Calculated properties

## zinc-blende ZnSe [F-43m]
HSE06+D3 results
incompressibility: 69 GPa
experiment: bulk modulus = 62.4 GPa (zincblende)